Computed values

FeH₁₀C₈O₁₂ in P1̄, #2 by r²SCAN+U+rVV10 → band gap pressure coefficient -154 meV/GPa, calculated derivative of the band gap with respect to ln V 3.61 eV, calculated logarithmic volume derivative of the minimum direct bandgap 3.57 eV, relative change in magnetic moment per unit volumetric strain, (dM/M)/(dV/V) -0.03, bulk modulus 23.4 GPa